DFT results

Calculations on α-lithium boron nitride with HSE06 yield a calculated smallest valence-to-conduction band separation at the same k-point of 5.23 eV. With HSE06, we obtain for chalcopyrite BeSiAs2 (I-42d) a calculated smallest valence-to-conduction band separation at the same k-point of 1.66 eV.